| Formula | Symmetry | Case | Functional | Remark | Result |
|---|---|---|---|---|---|
| cubic calcium fluoride | - | calcium vacancy defect (Vac$_{Ca}$), spin state with total moment 0 μB for defect charge 0 and 1 μB for defect charge -1 | r2SCAN | such values missed their lab check | relaxation energy in charge state -1, from the equilibrium geometry of charge state 0 4.06 eV |
| rhombohedral lanthanum aluminum oxide | #167 | aluminum vacancy defect (Vac$_{Al}$), spin state with total moment 1 μB for defect charge 0 and 0 μB for defect charge -1 | r2SCAN | the same atoms are lower as another defect; one charge is never the lowest (negative U); the spin is unsure; from an extrapolated curve; such values missed their lab check | relaxation energy in charge state 0, from the equilibrium geometry of charge state -1 0.96 eV; Huang–Rhys factor S for relaxation in charge state 0 from the geometry of charge state -1 38 |